DFT results

[optB88-vdW//rev-vdW-DF2] CH3C(CH3)NH2 adsorbed on Rh(111) (remark: the same calculation in rev-vdW-DF2 missed its lab check): formation energy taking CH4(g), NH3(g) and H2(g) as reference states = 1.03 eV
[LAK on r2SCAN geometries] glassy In2O3, O atom (bonded to 3 In; 3.35 Å from the defect) at an O vacancy holding one H (charge +1; as H on metal; the missing O was bonded to 4 In; nearest metals In at 2.2 Å, In at 2.2 Å, In at 2.4 Å, In at 2.6 Å and In at 3.6 Å) (remark: such values missed their lab check; a learned potential made the glass; includes a lasting rearrangement of the glass): oxygen-17 quadrupolar coupling C_Q = 3.49 MHz